Simulation summary

Compound & Space group & Case & Method & Remark & Nearest-neighbour distance d$_{NN}$ of Zn (neighbour: P), charge 0 [angstrom] & Displacement of Zn from the lattice site in charge state 0 [angstrom] & Nearest-neighbour distance d$_{NN}$ of Zn (neighbour: P), charge -1 [angstrom] & Displacement of Zn from the lattice site in charge state -1 [angstrom] \\
\hline
cubic ordered In$_{0.25}$Al$_{0.75}$P & P$\bar{4}$3m, cubic & $\mathrm{Zn_{In}}$, an ordered alloy & DD-RSH-CAM & this charge state isn't settled & 2.38 & 0.06 & 2.41 & 0.00 \\